First-principles data

magnesium oxide MgO, complex of a gallium substitutional on magnesium and a magnesium vacancy, lowest-energy structure taken separately for each charge; DD-r2SCAN (remark: not checked against measurements); trap level Et − Ev (0/+1): 1.53 eV; dε(+1/0)/dP, referenced to the VBM: -7 meV/GPa; ∂(E_CBM − ε(+1/0))/∂P: 71 meV/GPa